Crystal, Symmetry, Case, Functional, Remark, Lowest q = 0 optical phonon frequency ν_opt (minus sign if imaginary) [cm-1]
tetragonal CoPt6In, No. 123, -, MACE-MPA-0 (machine-learned potential), not the ground state, 72.75
tetragonal Fe2PtNiN, No. 123, -, MACE-MPA-0 (machine-learned potential), -, 81.38
tetragonal HfVAg, No. 129, -, hybrid DFT (HSE06), -, 34.48
C8H4N2S2, P21/c, at 2 GPa, rVV10, -, 45.11